Calculated properties

C3Mo2Nb2 (I4/mmm) was studied in DFT-r2SCAN, where its net magnetization equals 0.00 Bohr magnetons per atom.

BiIO7S (P21/c) was studied in DFT-r2SCAN, where its volume equals 14.3 Å^3/atom.

A (0001)-oriented surface of CuPSSi (R3m) was studied in r²SCAN+rVV10 (remark: may be polar), where its surface energy σ equals 0.83 J m⁻².

Within PBE0, hexagonal Li2O2 is found to have a formation energy of -1.44 eV per atom. In the lab, it shows a formation enthalpy of -634.3 kJ/mol (298.15 K).

In2Se3 (Cc) (temperature: 600, bands: hse06, carriers: electrons, doping: 19) was studied in perturbation theory (r²SCAN), where its clamped-ion permittivity ε∞ used for AMSET transport calculations equals 8.5.

O4SbSc (Pmmm) was studied in DFT-r2SCAN, where its crystal density equals 5.34 g cm⁻³, its energy of cohesion equals 5.38 eV per atom and its total DOS at the Fermi energy equals 0.017 per eV per atom.

The (0001) surface of Sr5P3H (P63/mcm) was studied in r²SCAN+rVV10, where its ionization energy equals 2.87 eV.

Within DFT-r2SCAN, BeNb2Si3 (Amm2) is found to have a formation energy of -0.42 eV per atom.